Computed values

## Hf₅ZrC₃N₃ (Amm2), neutral antisite Zr on the Hf sublattice (next to 4 C and 2 N), 24-atom supercell
DFT (r2SCAN) results
average nearest-neighbor outward relaxation at the defect site: 0.018 Å
greatest distance moved by any host atom: 0.024 Å

## Ru₂PtNiAl₄(112̄0) surface (R3̄m), 6.3 Å thin film
hybrid DFT (HSE06) results
remark: doubtful: it includes the strain energy of another functional's geometry
γ_surf: 2.08 J/m²

## Mg₂HgZnSe₄ (I4̄)
DFT (PBEsol) results
atomic volume: 25.8 Å3/atom

## CaNb₂Ru₃ (P4/mmm), Zr atom occupying a Nb lattice site, 1 of 8 replaced
OFR2 results
remark: doubtful: it includes the strain energy of another functional's geometry
energy of substitution: -0.67 eV

## La₆BiSe₅ (C2/m)
DFT (r2SCAN) results
lattice constant a: 7.596 Å
unit-cell edge length b: 13.17 Å
lattice parameter c: 7.604 Å
mass density: 6.661 g/cc
average nearest-neighbor distance ⟨dNN⟩: 3.053 Å
interaxial angle β in the conventional cell: 109.6 °

## Ba₃RuN₃(0001) surface (P6₃/m), 10.9 Å thin film
MS1 results
electron affinity: 2.15 eV

## Zr4NiGe (I422), Sb substituting for Ge, 1 in 4
DFT (PBEsol) results
density of states N(E) averaged over approximately EF ± 0.4 eV: 1.105 states/eV per atom

## HfNi2As2 (P-3m1), (11-20) surface, 3.9 Å film
r2SCAN+rVV10 results
vacuum work function: 4.79 eV